Calculated properties

Within r²SCAN+rVV10 shifted to the HSE06 gap, LaCuSe2 in P3m1 is found to have a calculated onset above band gap of 0.40 eV, an onset of direct absorption at 10 per μm of 2.75 eV, a direct absorption at 589 nm of 0.00 per μm and an efficiency of an ideal solar cell 0.5 μm thick by direct absorption of 9.7 %.

monoclinic C6H18I6N2Pb in P21/c, #14 was studied in r²SCAN+rVV10, where its field gradient Vzz (N) equals 1.34 ×10²¹ V/m², its field gradient's asymmetry (N) equals 0.36, its quadrupole coupling size (N) equals 0.661 MHz, its highest NQR line (N) equals 0.555 MHz, its field gradient Vzz (Pb) equals -11.8 ×10²¹ V/m² and its field gradient's asymmetry (Pb) equals 0.48.

monoclinic Y4Pt3Cu in Pm, #6 was studied in DFT-r2SCAN (remark: metallic, and in good metals electrons carry most of the heat), where its bulk over shear modulus equals 3.06, its longitudinal sound speed equals 3.88 km/s, its transverse sound speed equals 1.85 km/s, its mean sound speed equals 2.08 km/s, its Debye temperature equals 221 K and its minimum lattice thermal conductivity equals 0.54 W/(m K).

Within DFT-r2SCAN, monoclinic LiHo3Ge2O8F2 in C2/c, #15 is found to have a quadrupole coupling size (Ge) of 34.2 MHz, a highest NQR line (Ge) of 5.61 MHz, a field gradient Vzz (F) of 3.60 ×10²¹ V/m² and a field gradient's asymmetry (F) of 0.71.

Within DFT-r2SCAN, tetragonal CoPtZn2 in P4/mmm, #123 is found to have a states at the Fermi level of 0.29 per eV per atom.

Within DFT-r2SCAN, trigonal BaB12H12 in P31c, #159 is found to have a hole mass (in the ab plane) of 10 m_e and a hole mass (along c) of 9.4 m_e.

Within DFT-r2SCAN, monoclinic Ni4Pd3Pt2 in C2/m, #12 is found to have a bulk modulus of 194 GPa.

Within DFT-r2SCAN, orthorhombic ScAgGa2 in Pnma, #62 is found to have a shear modulus of 57.4 GPa, a Young's modulus of 144 GPa, a Poisson ratio of 0.25, a density of 6.94 g/cm³, a hydrostatic bulk modulus of 98.1 GPa and a universal anisotropy index of 0.14.

Within r²SCAN+U, monoclinic Cs2Co2PaO6 in P21/m, #11 is found to have a formation energy of -2.2 eV per atom.

Within DFT-r2SCAN, orthorhombic Cu2AlF6 in Pnnm, #58 is found to have a volume of 12 Å³ per atom.

tetragonal PtCrO4 in I41md, #109 was studied in DFT-r2SCAN, where its plasma frequency equals 2.15 eV, its rms Fermi velocity equals 2.43 ×10⁵ m/s, its resistivity times mean free path equals 27.2 ×10⁻¹⁶ Ω m², its lowest plasma frequency equals 2.13 eV, its highest plasma frequency equals 2.18 eV and its resistivity times mean free path along best axis equals 21.1 ×10⁻¹⁶ Ω m².

Within DFT-r2SCAN, Zn5Al3 in R-3m is found to have an interband ε2 (0.5 eV) of 110, an interband ε2 (0.75 eV) of 71, an interband ε2 (1 eV) of 46, an interband ε2 (1.25 eV) of 25, an interband ε2 (1.5 eV) of 15 and an interband ε2 (2 eV) of 18.

Within r²SCAN+rVV10 shifted to the HSE06 gap, RbPdHCl6 in P-1 is found to have a refractive index at 589 nm (at 17° from b) of 2.34, a refractive index at 589 nm (at 19° from a) of 2.47 and a refractive index at 589 nm (at 7° from c) of 2.71.

Within DFT-r2SCAN, Rb3TmNb2O8 in P-3m1 is found to have an electron mass (in the ab plane) of 0.92 m_e and an electron mass (along c) of 2.1 m_e.

Antimony-121 Mössbauer spectra of tetragonal Ga2SnSb in I-42d, #122 was studied in r²SCAN+rVV10, where its isomer shift against InSb (Sb) equals 0.11 mm/s, its quadrupole coupling (Sb) equals -0.34 mm/s, its field gradient Vzz (Sb) equals 0.78 ×10²¹ V/m² and its field gradient's asymmetry (Sb) equals 0.00.

hexagonal Ca2Mo3O8 in P63mc, #186 was studied in r²SCAN+U, where its electron density of states mass equals 26 m_e, its effective density of conduction states at 300 K equals 3.3e+21 per cm³, its distance to the next conduction band of its spin equals 0.00 eV, its hole mass equals 14 m_e, its hole density of states mass equals 14 m_e and its effective density of valence states at 300 K equals 1.3e+21 per cm³.